Simulation summary

Task: estimate the r²SCAN ΔSCF on r²SCAN+rVV10 geometries result for a Xe atom (bonded to Hf of the surface) of reacted XeF2 (split into Xe (on Hf) and 2 × F (on Hf)) on hydroxylated m-HfO2(-111) with terminal and bridging OH coverages of 2.3 and 2.3 nm⁻² (coverage 0.76 per nm²) (remark: its lab check passed, but had no case like this; other products may be lower).
Answer: core-level Xe 3d5/2 binding energy (from the vacuum level of the adsorbate-free surface, calibrated to one measured line) 675.69 eV

Task: estimate the r²SCAN ΔSCF on r²SCAN+rVV10 geometries result for a Xe atom (no bond to the surface) of reacted XeF2 (split into Xe (with no bond to the surface), HF (with H from the slab, with no bond to the surface) and F (on Si)) on Si-face 4H-SiC(0001) with 1 ML of H in on-top sites (coverage 1.02 per nm²) (remark: its lab check passed, but had no case like this; other products may be lower).
Answer: core-level Xe 3d5/2 binding energy (from the vacuum level of the adsorbate-free surface, calibrated to one measured line) 675.15 eV

Task: estimate the r²SCAN ΔSCF on r²SCAN+rVV10 geometries result for a Xe atom (no bond to the surface) of reacted XeF2 (split into Xe (with no bond to the surface), F (on P) and F (on In)) on clean InP(110) slab (coverage 0.68 per nm²) (remark: its lab check passed, but had no case like this; other products may be lower).
Answer: core-level Xe 3d5/2 binding energy (from the vacuum level of the adsorbate-free surface, calibrated to one measured line) 675.34 eV

Q: What does r²SCAN ΔSCF on r²SCAN+rVV10 geometries give for a Xe atom (no bond to the surface) of reacted XeF2 (split into Xe (with no bond to the surface) and 2 × F (on Ti)) on TiN(111) covered by 2/3 ML O + 1/3 ML OH, both on the N sites that continue the bulk lattice (coverage 1.08 per nm²) (remark: its lab check passed, but had no case like this; an idealized termination; other products may be lower; the hole is probably overscreened in this small cell)?
A: The core-level Xe 3d5/2 binding energy (from the Fermi level, calibrated to one measured line) is 671.39 eV.

Q: What does PBEsol ΔSCF on r²SCAN+rVV10 geometries give for a Xe atom (in FXe; bonded to F, and to O of the surface) of reacted XeF2 (split into FXe (on O) and F (on Si)) on dried amorphous SiO2 surface with strained, exposed Si and a free OH density of 1.4 nm⁻² (coverage 0.69 per nm²) (remark: its lab check passed, but had no case like this; one small patch, and a learned potential made the glass; the surface is metastable, as it has a lower form; other products may be lower; less sure, as electrons probably drifted into a level that the hole pulls down)?
A: The core-level Xe 3d5/2 binding energy (from the vacuum level of the adsorbate-free surface, calibrated to one measured line) is 678.18 eV.

Q: What does PBEsol ΔSCF on r²SCAN+rVV10 geometries give for a Xe atom (no bond to the surface) of reacted XeF2 (split into Xe (with no bond to the surface) and 2 × F (on Si)) on bare Si(100), with buckled dimers (p(2×2)) (coverage 0.85 per nm²) (remark: its lab check passed, but had no case like this; other products may be lower)?
A: The core-level Xe 3d5/2 binding energy (from the vacuum level of the adsorbate-free surface, calibrated to one measured line) is 675.27 eV.

Task: estimate the PBEsol ΔSCF on r²SCAN+rVV10 geometries result for a Xe atom (bonded to Ta of the surface) of reacted XeF2 (split into Xe (on Ta) and 2 × F (on Ta)) on structurally distorted (100)-oriented cubic TaN with a bare surface (coverage 0.65 per nm²) (remark: its lab check passed, but had no case like this; the thin slab distorts; the surface is metastable, as it has a lower form; the slab is probably too thin, so it may be 0.4 eV off; other products may be lower).
Answer: core-level Xe 3d5/2 binding energy (from the Fermi level, calibrated to one measured line) 671.18 eV

Q: What does PBEsol ΔSCF on r²SCAN+rVV10 geometries give for a Xe atom (bonded to Ru of the surface) of reacted XeF2 (split into Xe (on Ru) and 2 × F (on Ru)) on (2×2)-O/Ru(0001) (0.25 ML, hcp hollow) (coverage 0.99 per nm²) (remark: its lab check passed, but had no case like this; other products may be lower)?
A: The core-level Xe 3d5/2 binding energy (from the Fermi level, calibrated to one measured line) is 669.86 eV.

Q: What does r²SCAN ΔSCF on r²SCAN+rVV10 geometries give for a Xe atom (bonded to Ru of the surface) of reacted XeF2 (split into Xe (on Ru), F (on Al) and F (on Al and Ru)) on clean RuAl(110) slab (coverage 1.00 per nm²) (remark: its lab check passed, but had no case like this; other products may be lower)?
A: The core-level Xe 3d5/2 binding energy (from the Fermi level, calibrated to one measured line) is 670.21 eV.

Q: What does HSE06 ΔSCF on r²SCAN+rVV10 geometries give for a Xe atom (no bond to the surface) of reacted XeF2 (split into Xe (with no bond to the surface) and 2 × F (on Al)) on a-Al2O3 with F coverage of 7.2 nm⁻² (coverage 0.90 per nm²) (remark: its lab check passed, but had no case like this; one small patch, and a learned potential made the glass; the surface is metastable, as it has a lower form; other products may be lower)?
A: The core-level Xe 3d5/2 binding energy (from the vacuum level of the adsorbate-free surface, calibrated to one measured line) is 675.87 eV.